Simulation summary

* MoB2 (molybdenum diboride) (Pmmn): r²SCAN enthalpy of formation -0.35 eV atom⁻¹; vs measured: MoB2 (hexagonal, P6/mmm): formation enthalpy = -96.2 kJ/mol (298 K)
* RbMgAuTe2 (Cmme): rSCAN (remark: doubtful: it includes the strain energy of another functional's geometry) enthalpy of formation -0.87 eV atom⁻¹